r2SCAN gives Re on Zr's site in monoclinic ZrO2 [P21/c] (charge +3) an average partial charge from Bader analysis of 5 zirconium atoms 3.5 Å away from the defect center of 2.67 e, a Bader atomic charge at a single Zr site (distance to defect centre: 3.6 Å) of 2.67 e, a Bader atomic charge at a single O site (distance to defect centre: 3.7 Å) of -1.29 e and a Bader atomic charge at a single Zr site (distance to defect centre: 4.0 Å) of 2.68 e.

rev-vdW-DF2 predicts that solid Lu(phen)(acac)3 (molecular crystal, space group P21/c, 4 formula units per primitive cell, hypothetical packing copied from the Er analogue) has a calculated density of 1.613 g cm⁻³ and a lattice constant along the unique axis of 20.717 Å.

LAK on r2SCAN geometries gives an O atom (bonded to 1 Ga and 2 Zn; 2.79 Å from the defect) at an O vacancy with two H 3.6 and 3.9 Å away (charge +2; as one H on metal and a hydroxyl; the missing O was bonded to 1 In and 3 Zn; the metals nearest to the vacant site are Zn at 1.7 Å, Zn at 2.2 Å, Zn at 2.2 Å, In at 2.5 Å and Zn at 3.0 Å) in amorphous 2:1:3 indium-gallium-zinc oxide (remark: such values missed their lab check; a learned potential made the glass) an electric quadrupole coupling constant C_Q of the O-17 nucleus of -3.53 MHz.

r2SCAN+rVV10 predicts that initially bare amorphous HfO2, after adsorbing 15.1 HF per nm² (1.20 nm² cell) (remark: a rebuilt layer, which a real surface needn't reach; one patch of a glass that a learned potential made) has a ⟨q_Bader⟩ before modification, lifted surface O bonded to 3 added H of -1.32 e and a mean Bader charge of lifted surface O bonded to 3 H from the added atoms, after modification of -1.24 e.

r2SCAN+rVV10 gives a freestanding (-111)-oriented monoclinic HfO₂ (P21/c) thin film with a thickness of 6 cation layers (bare, doped with 1 Zr for Hf per 44 Å² cell, dopants in the second cation layer) (remark: not checked against measurements) an average bond-vector distortion on doping, cation layer 1 counted from the dopant side of 0.01 Å, an average bond-vector distortion on doping, cation layer 2 counted from the dopant side of 0.01 Å, an average bond-vector distortion on doping, cation layer 3 counted from the dopant side of 0.00 Å, an average bond-vector distortion on doping, cation layer 4 counted from the dopant side of 0.00 Å, an average bond-vector distortion on doping, cation layer 5 counted from the dopant side of 0.00 Å and an average bond-vector distortion on doping, cation layer 6 counted from the dopant side of 0.00 Å.

HSE06 predicts that chlorine incorporated on the oxygen sublattice neighboring iron incorporated on the gallium sublattice in monoclinic Ga₂O₃ (charge +1, spin 5/2, on the O site with 3 Ga at a mean 1.91 Å and the Ga site with 6 O at a mean 2.00 Å, about C1 symmetry, nucleus: O with 3 Ga at 1.88 to 2.04 Å and 1 Fe at 2.13 Å, 2.13 Å from the atom with the most spin) has a net p-electron spin within the atom's projector augmented-wave sphere of 0.058 electrons.

ωB97M-V/SMD//B3LYP-D4 with 12 explicit outer waters and a learned potential's vibrations gives the aqueous conversion of [Hf(C5H9NO2)(OH)4(H2O)] (octahedral, singlet, ligand bound by 1 carboxyl O, protonated at amine N) to [Hf(C5H8NO2)(OH)3(H2O)] (octahedral, singlet, ligand bound by 1 amine N and 1 carboxyl O) (balanced by liquid water; ligand, in any protonation state: L-prolinate) (remark: not checked against measurements; unsure by about 10 kJ/mol) a standard-state Gibbs free energy change (25 °C) of 3.0 kJ mol⁻¹.

HSE06 gives a regular As-As bond with added H and F near the interface of Al2O3 on As-terminated In0.5Ga0.5As(001) (1.2 Å into the In0.5Ga0.5As from interface 1, the upper As-terminated (001) face of In0.5Ga0.5As against Al2O3) (remark: one site in one model) an integrated spin density in charge state -2 of 0.00 μ_B.